Simulation summary

r2SCAN+rVV10 gives iPrOH adsorbed on aminated monoclinic HfO2(001), with 3.8 bridging NH2 and 3.8 bridging OH per nm² (molecular adsorption, coverage 0.95 nm⁻²) (remark: the surface is metastable, as it has a lower form) a min. d(O–Hf), adsorbate O to surface Hf of 2.38 Å, a shortest O-H···O hydrogen bond length, from the adsorbate's H to the acceptor of 1.82 Å, a largest Δd(O-H) on adsorption of 0.028 Å and a largest Δd(C-O) on adsorption of 0.011 Å.